Computed values

Compound	Functional	Energy change in the hop [eV]	Migration barrier [eV]
O hopping along Si⁰-Si²⁺-O at a Si(001)/SiO2 interface, model A (entry 20: Si-Si 2.36 Å, Si-O-Si 139°) at +8.0% strain with charge +1	PET-MAD (a learned potential)	4.92	4.97